DFT-r2SCAN run on Lu2CN in #166 finished: atomic volume = 14.1 A^3/atom